Calculated properties

[r2SCAN+rVV10] (2×1) phase of H-covered Si(001), reaction SnH4(g) + H* → SnH3* + H2(g) (exchange with a surface group; the two bonds swap partners) at a surface Ge atom next to Si, A = 2.36 nm² per surface cell: new Sn-Ge bond length in the product = 2.60 Å